{"formula": "P42/nmc tetragonal Hf0.5Zr0.5O2, Y on 6.25% of cation sites, compensating O vacancies on 1.56% of O sites", "case": "epitaxial constraint: polar phase (111), biaxial strain -1%, orientation of lowest energy for this phase, 1 SQS, Hf15Zr15Y2O63", "xc": "r2SCAN", "remark": "not checked against measurements; the tetragonal cell is distorted, and is tetragonal only on average", "computed bandgap (counting any defect levels) [eV]": 4.65}
{"formula": "P42/nmc tetragonal Hf0.5Zr0.5O2, La on 12.5% of cation sites, compensating O vacancies on 3.12% of O sites", "case": "epitaxial constraint: polar phase (111), biaxial strain -2%, orientation of lowest energy for this phase, 1 SQS, Hf14Zr14La4O62", "xc": "HSE06 on r2SCAN+rVV10 geometries", "remark": "not checked against measurements; the tetragonal cell is distorted, and is tetragonal only on average", "computed bandgap (counting any defect levels) [eV]": 5.38}
{"formula": "P42/nmc tetragonal ZrO2, Ga on 6.25% of cation sites, compensating O vacancies on 1.56% of O sites", "case": "epitaxial constraint: polar phase (001), biaxial strain +1%, orientation of lowest energy for this phase, 1 SQS, Zr30Ga2O63", "xc": "LDA", "remark": "not checked against measurements", "computed bandgap (counting any defect levels) [eV]": 3.81}
{"formula": "wurtzite GaN with B on 8.33% of the cation sites", "case": "(0001) film at +3% biaxial strain, one quasi-random Ga44B4N48 cell", "xc": "r2SCAN+rVV10", "remark": "the same calculation in HSE06 missed its lab check", "computed bandgap (counting any defect levels) [eV]": 2.22}